Calculations on MoOCl4 adsorbed on a full inhibitor layer of bis(dimethylamino)dimethylsilane (bound by SiMe2(NMe2)2 + H* → SiC4H12N* + C2H7N; 2.1 per nm²), less one molecule per cell, on amorphous SiO₂ with 4.1 OH/nm² (A = 1.45 nm² per cell) with transition-state theory on HSE06-D3(BJ)//r2SCAN+rVV10 (remark: not checked against measurements; its electronic state is in doubt; one patch of a glass that a learned potential made; the adsorbed precursor is ionized, so this holds only at about one per cell; the reference layer relaxed to a lower form; the slab has a lower form; with estimated vibrations) yield an activation energy of non-dissociative desorption at 400 °C (Arrhenius) of 0.70 eV, a log10[k_des,mol (s⁻¹)] at 250 °C of 9.8, a log10[k_des,mol (s⁻¹)] at 400 °C of 11.3 and a log10[k_des,mol (s⁻¹)] at 550 °C of 12.3.
With r²SCAN, we obtain for a complex of interstitial H and a Zr vacancy in hafnium zirconate (Pc) (polar orthorhombic phase, Hf and Zr in alternate (001) planes, charge -3, C1 symmetry, atom: the defect's H, with 1 O as neighbours) a H···A distance (A = nearest acceptor faced by O–H, here O) of 2.32 Å, a donor–acceptor distance d(O···O) for the closest acceptor faced by O–H of 2.75 Å and an O-H···O angle to the nearest acceptor that the O-H bond points toward of 106 °.
Calculations on a complex of interstitial H and interstitial H in monoclinic hafnium dioxide (charge 0, C1 symmetry, local vibrational mode: the highest of 4, mainly a stretch of H-H) with r²SCAN yield a mode kinetic energy fraction on one of the two defect H atoms of 0.51 and a fraction of the mode's kinetic energy on the other of the two defect H atoms of 0.49.
With r2SCAN on r2SCAN+rVV10 geometries, we obtain for a freestanding ZrO₂ membrane with (001) faces and 6 cation layers, derived from the polar oIII polymorph (Pca2_1) (polar axis [001], 4 H₂O added to each side of the 27 Å² surface cell, positive and negative refer to the as-cut polarization) (remark: not checked against measurements; the film left that phase as it relaxed, and what it became depends on the search; some molecules are loosely bound and turn easily; sensitive to the arrangement of H) a vacuum-level shift on going from the negatively to the positively polarised face of -1.52 eV.
With rev-vdW-DF2, we obtain for W(CO)₆(ads) on clean Cu(111) (coverage 1.14 per nm², reacted: split into WC5O5 (on Cu) and CO (on Cu), 1 W-C bond opened) (remark: the same calculation in r2SCAN+rVV10 missed its lab check; other products may be lower) an E_ads for reactive adsorption from the gas phase (negative if exothermic) of -1.16 eV.
Calculations on the reaction HF(g) → HF(surface, split or whole) on initially clean β-Si₃N₄(101̄0) surface after adsorption of 6.8 HF molecules per nm² (surface area of 1.32 nm² per cell) with HSE06//r2SCAN+rVV10 (remark: not checked against measurements; a rebuilt layer, which a real surface needn't reach) yield a mean reaction energy between zero coverage and this coverage of -3.25 eV and a ΔEr averaged over the coverage interval starting at 4.5 nm⁻² and ending at this coverage of -0.69 eV.
With RPBE, we obtain for an ordered alloy with Fe on 1 of 8 Ga sites in GaN (P63mc) (wurtzite structure, neutral Ga7FeN8 cell of symmetry P3m1, in tension along [0001], other stresses relaxed) a tensile stress (true) at 13.1% extension of 26.0 GPa, a tensile stress (true) at 13.8% extension of 25.9 GPa, a tensile stress (true) at 14.4% extension of 25.4 GPa and a tensile stress (true) at 15% extension of 24.4 GPa.
Calculations on the reaction Si-O + H2O → Si-OH + H-O of one molecule with one Si-O bond in vitreous MgSiO₃ (scission of a representative 1.62 Å bond, with 4 O around the attacked silicon and 2 Si subtending 122° at the leaving oxygen) with PBE0-D3(BJ) on r2SCAN+rVV10 geometries (remark: a learned potential made the glass; the attacked bond doesn't fully break) yield a calculated zone-center band gap of the reacted supercell of 6.20 eV.
With LAK on r2SCAN geometries, we obtain for an O atom (bonded to 1 In and 2 Ga at 1.86 to 2.18 Å) in a-In-Ga-O (cation ratio In:Ga = 1:1) (sample 4, generated by quenching, no defect introduced) (remark: such values missed their lab check; a learned potential made the glass) a C_Q(¹⁷O) of 6.14 MHz.
Calculations on interstitial F in amorphous InGaZnO4 (cooled at 3 K/ps) (at a site where it rests at charge -1 as a fluoride ion, with F bonded to Zn at 2.09 Å, Ga at 2.13 Å, In at 2.32 Å, Fermi level at the conduction band minimum, against ½F2) with HISS (remark: a learned potential made the glass; not checked against measurements; one site in one model) yield an E^f (q = -1) of -3.59 eV.
Calculations on solid Al(C9H18NO)(C7H13N)H2 (C9H18NO has SMILES CC1(C)CCCC(C)(C)N1[O-], C7H13N has SMILES C1CN2CCC1CC2) (molecular crystal in the P21/m structure, primitive cell of 2 formula units) with PBE0-D4//rev-vdW-DF2 (remark: the same calculation in rev-vdW-DF2 missed its lab check on differences between like compounds) yield a ΔE_sub (static, no vibrations) of 112.2 kJ/mol, an enthalpy of sublimation at 298 K, estimated as the static sublimation energy minus 2RT of 107.2 kJ/mol and a DFT-D4 dispersion term in the electronic sublimation energy of 111.7 kJ/mol.
With LAK + Boltzmann transport with a constant relaxation time, we obtain for ZnCu₂Zr (Fm3̄m) (cell and coordinates from the r²SCAN meta-GGA) (remark: the same calculation in r2SCAN missed its lab check on Hall coefficients for a constant mean free path) an ordinary low-field Hall coefficient RH at 295 K (negative for electrons) of 0.975 ×10⁻¹⁰ m³/C.
Calculations on the reaction Ir(acac)(CO)2* → Ir(CH3C(O)CC(CH3)O)(CO)2* + H* on Ir(111) precovered with 7.4 O per nm² (1.61 nm² cell, acac: acetylacetonate) with optB88-vdW//rev-vdW-DF2 (remark: the same calculation in rev-vdW-DF2 missed its lab check on clean surfaces' barriers) yield an energy barrier for the surface reaction from the adsorbed initial state of 1.43 eV, an apparent activation barrier, referenced to the gas-phase reactant of -0.03 eV and a transition-state destabilization relative to the clean surface, both energies referenced to the gas (positive = less stable) of 1.75 eV.
With r2SCAN+rVV10, we obtain for polar orthorhombic (Pca21) HfO2 with Sc on 6.25% of the cation sites and F on 3.12% of the anion sites (stress-free, one quasi-random Hf30Sc2O62F2 cell, uniform polarization reversal with the polar and spacer layers swapping roles) (remark: not checked against measurements; another path to the same state is lower) a switching barrier Eb of 104.0 meV per formula unit.
With r2SCAN with semicore states, we obtain for a Ga atom (bonded to 4 O at 1.85 to 1.90 Å) in a-In–Ga–Zn–O with cation ratio In:Ga:Zn = 5:1:6 (sample 4, generated by quenching, no defect introduced) (remark: such values missed their lab check; a learned potential made the glass) a ⁷¹Ga quadrupole coupling C_Q (eQV_zz/h) of 17.0 MHz.
Calculations on an isolated Ar⁰–Ba⁰ atom pair (unrestricted formalism, lowest electronic state obtained) with scalar-relativistic r2SCAN yield a Nα − Nβ at R = 4 Å of 0.00.
With optB88-vdW//rev-vdW-DF2, we obtain for the reaction Ta(N(CH3)2)2* → Ta(CH3NCH2)(N(CH3)2)* + H* on Si-terminated TaSi2(10-12) (remark: this method puts whole depositions too far uphill) a ΔE_rxn (species adsorbed separately) of 0.10 eV.
With rev-vdW-DF2, we obtain for *CH₃I → *CH₃ + *I over Ni(111) (remark: this method missed its lab check) an energy barrier for the surface reaction from the adsorbed initial state of 0.51 eV and an apparent activation barrier, referenced to the gas-phase reactant of -0.46 eV.
With transition-state theory on r2SCAN+rVV10, we obtain for the reaction Ru(EtCp)2 → Ru(EtCp)* + EtCp* (Ru(EtCp)2 = bis(ethylcyclopentadienyl)ruthenium) at a full inhibitor layer of 3-hexyne (bound by hexyne → C6H9* + ½ H2; 3.3 per nm²), less one molecule per cell, on bare Mo(110) slab (10 Pa gas pressure, 1.54 nm² cell) (remark: not checked against measurements; a spectator ligand has slipped on or left its metal; from a constrained structure, not a true saddle; the inhibitors move aside, over an unknown barrier; the product can fall back, so it assumes a further step that takes 1 s; with estimated vibrations) a log10(r_net / s⁻¹) per site at 150 °C, competing reactions neglected of -20.5, a log10(r_net / s⁻¹) per site at 250 °C, competing reactions neglected of -19.3 and a log10(r_net / s⁻¹) per site at 350 °C, competing reactions neglected of -18.5.
With r2SCAN on HSE06 geometries, we obtain for a Ti vacancy in rutile (titanium(IV) oxide) (charge -3, spin 1/2, about C1 symmetry, nucleus: Ti with 6 O at 1.86 to 2.11 Å, 3.2 Å from the atom with the most spin) (remark: this charge is never the stable one; in a test radical the isotropic part was over 25% off the all-electron value) an isotropic hyperfine parameter a for ⁴⁷Ti of 1.03 MHz and a ⁴⁷Ti anisotropic hyperfine coupling b (A∥ = a + 2b) of -0.15 MHz.
With r2SCAN on r2SCAN+rVV10 geometries, we obtain for substitutional Y on the Zr site with a paired O vacancy at the 180° domain boundary on the (100) plane in polar Pca2₁ ZrO₂ (with the tetragonal pattern reversed and the polar layers in register, charge +1, defect at (0, 0, 0) and (0.25, -0.25, -0.25) of the non-polar parent's cell, 3-fold O site, one defect per 51 Å² of wall, wall moving with oxygen crossing the cation plane) (remark: not checked against measurements; the wall slides freely from some places; a well on the path isn't counted; uncorrected for its images' field, which can attract the wall) a maximum cumulative energy rise as the domain wall passes the defect, easier direction of 1.035 eV and an Ea for domain-wall motion past the defect (overall, hard direction) of 1.189 eV.
With DD-RSH-CAM, we obtain for interstitial Mo in ferroelectric lithium metatantalate a distance between Mo and its nearest neighbor O in the 0 charge state of 2.15 Å.
Calculations on the gas-phase protolysis MoOF4 + HCl → MoOClF3 + HF with PBE0-D3(BJ)//ωB97X-D3(BJ) (remark: the same calculation in ωB97M-V missed its lab check on transition metals' reaction enthalpies) yield an enthalpy change of the reaction at 298 K of 14.3 kJ/mol.
With transition-state theory on r2SCAN+rVV10, we obtain for one He atom in a-C:H with 36 at.% H (modeled as C₉₆H₅₄) (remark: not checked against measurements; the glass is a bond-switching model; uncertain by an order of magnitude or more; a real film may be far more permeable) a log10 permeability in mol/(m s Pa) at 25 °C (dilute-gas limit, median of 5 cells) of -21.6, a log10 permeability in mol/(m s Pa) at 200 °C (dilute-gas limit, median of 5 cells) of -18.5 and a log10 permeability in mol/(m s Pa) at 400 °C (dilute-gas limit, median of 5 cells) of -17.0.